{"compound": "V_Ga + 2 H near the Al2O3/GaN(0001) interface", "system": "0.8 Å into the GaN from interface 1, the Ga face, (0001), of GaN against Al2O3", "method": "HSE06", "remark": "one site in one model; a metastable level; this method missed its lab check", "transition level above valence band of GaN (0/-1) [eV]": 0.99}
{"compound": "interstitial H near the SiO2/GaN(1-100) interface", "system": "3.5 Å into the amorphous SiO2 from interface 2, bonded to 1 O at charge +1, bonded to 1 Si at charge -1", "method": "r2SCAN", "remark": "one site in one model; a metastable level in HSE06; the same calculation in HSE06 missed its lab check", "transition level above valence band of GaN (0/-1) [eV]": 0.81}
{"compound": "interstitial H near the interface of Al2SiO5 on GaN(0001)", "system": "2.8 Å into the amorphous Al2SiO5 from interface 2, the N face, (000-1), of GaN against Al2SiO5, bonded to 1 O at charge +1, bonded to 1 Al at charge -1", "method": "HISS", "remark": "one site in one model; one charge is only metastable; the same calculation in HSE06 missed its lab check", "transition level above valence band of GaN (+1/0) [eV]": 5.21}
{"compound": "(V_N + F) near the interface of polar-oriented GaN with overlying Si3N4", "system": "5.1 Å into the amorphous Si3N4 from interface 1, the Ga face, (0001), of GaN against Si3N4", "method": "HISS", "remark": "one site in one model; includes a wider rearrangement of the stack; the same calculation in HSE06 missed its lab check", "transition level above valence band of GaN (+2/0) [eV]": 3.49}